Computed values

theta-aluminum oxide (+4.5% uniaxial strain along [010], other dimensions held) was studied in PBE, where its energy relative to the unstrained cell equals 21.17 meV/atom and its uniaxial stress, positive in tension equals 15.26 GPa.

MgCd4ZnS6 (magnesium cadmium zinc sulfide) (P3m1) (-1.2% biaxial strain in the (10-10) plane) was studied in PET-MAD-S 1.6 (machine-learned potential), where its energy relative to the unstrained cell equals 1.714 meV/atom and its mean in-plane stress, positive in tension equals -0.979 GPa.

Ga7AlP8 (gallium aluminum phosphide) (P-4m2) (-2.4% biaxial strain in the (001) plane) was studied in MACE-MPA-0 (machine-learned potential), where its energy relative to the unstrained cell equals 9.198 meV/atom and its mean in-plane stress, positive in tension equals -2.995 GPa.

Within PBE, alpha-gallium phosphate (+0.75% biaxial strain in the (0001) plane) is found to have an energy relative to the unstrained cell of 0.115 meV/atom and a mean in-plane stress, positive in tension of 0.503 GPa.